Computed values

| formula | symmetry | case | functional | remark | result |
|---|---|---|---|---|---|
| monoclinic HfSr2SbO6 | P2_1/c | - | SCAN | - | calculated band gap 0.00 eV |
| tetragonal Ag2BeGeS4 | I-42m | - | r2SCAN | - | second-order elastic constant C33 119.7 GPa; second-order elastic constant C44 29.96 GPa; νH 0.336; longitudinal sound speed in the polycrystalline material 4.870 km/s; vt (polycrystal) 2.421 km/s; ΘD (elastic) 299.3 K |
| trigonal Hf2AgN3 | P-3m1 | - | PBEsol | - | calculated band gap 1.72 eV |
| VRhCoPd | Pmmm | - | MACE-MPA-0 (machine-learned potential) | - | VRH shear modulus G 117.0 GPa; modulus of elasticity (Hill average) 296.4 GPa; νH 0.266; longitudinal sound speed in the polycrystalline material 6.070 km/s; vt (polycrystal) 3.425 km/s; ΘD (elastic) 478.9 K |
| Ba2SrUO6 | R-3 | - | DD-r2SCANH | - | calculated band gap 5.22 eV |
| tetragonal Mo3Co4 | I4/mmm | - | r2SCAN | - | formation energy from the elements 0.31 eV per atom |
| tetragonal Hf2GeSiO8 | I-4 | - | HSE06@PBE | - | calculated band gap 6.57 eV |
| rhombohedral CoRuSi4 | R-3m | at 20 GPa | PBEsol | - | average volume per atom 12.5 Å^3/atom |
| InGaS3 | Cmc21 | - | PET-OMat-S+D3(BJ) (machine-learned potential) | - | average volume per atom 22.2 Å^3/atom |
| orthorhombic Zn3Pt5 | Cmmm | - | MACE-MPA-0 (machine-learned potential) | - | average volume per atom 14.9 Å^3/atom |
| monoclinic Zn3HgSSe3 | Cm | +2.4% equibiaxial strain in (001), other strain components zero | r2SCAN | - | nearest-neighbor distance averaged over all atoms 2.464 Å; shortest Zn–X distance (X in the first shell) 2.374 Å; longest Zn bond length in the first coordination shell 2.519 Å |
| orthorhombic CoMo5W2 | Pmmm | - | PBEsol | - | bulk modulus B 279 GPa |
| monoclinic GaAlNb2 | C2/c | - | PBEsol | - | density of states within about 0.4 eV of the Fermi energy 0.357 states/eV per atom; energy relative to the P2/c ordering 1.742 meV atom⁻¹ |
| Zn2Hg2SSe3 | P3m1 | - | PBEsol | - | formation energy from the elements -0.41 eV per atom |
| orthorhombic PbGe2SSe2 | Imm2 | - | HSE06 | - | calculated minimum direct energy gap 0.728 eV |
| C18H16S2 | P21/c | at 1.5 GPa | HSEsol | - | calculated minimum direct energy gap 3.368 eV |
| 9R-BaGeO3 | - | - | BLYP | - | second-order elastic constant C13 27.30 GPa; second-order elastic constant C33 240.2 GPa; second-order elastic constant C44 35.11 GPa; νH 0.253; longitudinal sound speed in the polycrystalline material 5.299 km/s; vt (polycrystal) 3.046 km/s |
| rhombohedral WZr6 | R-3 | - | EAM (force field) | - | lowest optical-branch frequency at the BZ center (negative for an imaginary mode) 32.90 cm-1 |
| CaPbMo2O8 | I-4 | - | HSE06 | - | calculated band gap 3.83 eV |
| hexagonal Ni5Pu | P6/mmm | - | r2SCAN | - | magnetic moment per atom 1.06 μB per atom |
| cubic Cu5Ti | F-43m | +0.5% [110] uniaxial strain | LDA | - | calculated band gap 0.00 eV |
| rhombohedral SnCdK2Br6 | R3 | - | PET-OMAD-S (machine-learned potential) | - | VRH shear modulus G 7.21 GPa; modulus of elasticity (Hill average) 19.67 GPa; second-order elastic constant C11 37.16 GPa; second-order elastic constant C12 21.94 GPa; second-order elastic constant C13 19.52 GPa; second-order elastic constant C33 25.33 GPa |
| Pt7Ge | Fm-3m | +1% uniaxial strain along [110] | r2SCAN | - | average volume per atom 15.3 Å^3/atom |
| trigonal Al4SnCo7 | P-3m1 | - | PBEsol | - | D_calc 7.380 g/cc; nearest-neighbor distance averaged over all atoms 2.453 Å; cell parameter a 4.010 Å; cell length c 10.33 Å; average Co-site bond length (first coordination sphere) 2.648 Å |
| Fe5Al3 | Immm | - | PET-OMat-S (machine-learned potential) | - | VRH shear modulus G 83.58 GPa; modulus of elasticity (Hill average) 208.6 GPa; largest normal-mode wavenumber at the simulation cell's Brillouin-zone center 388.8 cm-1; νH 0.248; longitudinal sound speed in the polycrystalline material 6.225 km/s; vt (polycrystal) 3.604 km/s |
| hexagonal InCu6Pt | P-6m2 | - | BEEF-vdW | - | density of states within about 0.2 eV of the Fermi energy 0.346 states/eV per atom |
| tetragonal Al2InVBa2S8 | P-42m | - | HSE06 | - | magnetic moment per atom 0.14 μB per atom |
| tetragonal NiTaSrAs2 | I-4m2 | - | MACE-MPA-0 (machine-learned potential) | - | formation energy from the elements -0.65 eV per atom |
| hexagonal Fe6BSi2 | P-62m | (0001) in-plane biaxial strain of +1.5% | PBEsol | - | magnetic moment per atom 1.33 μB per atom |
| Ru2RhAl4 | R-3m | - | optB86b-vdW | - | density of states within about 0.2 eV of the Fermi energy 0.420 states/eV per atom |
| rhombohedral PtHf2S6 | R-3 | lattice fixed to that of Hf2PtSe6 | HSE06+D3(BJ) | - | calculated band gap 2.24 eV |
| monoclinic Au3AsSeS2 | Cm | - | rev-vdW-DF2 | doubtful | density of states within about 0.2 eV of the Fermi energy 0.041 states/eV per atom |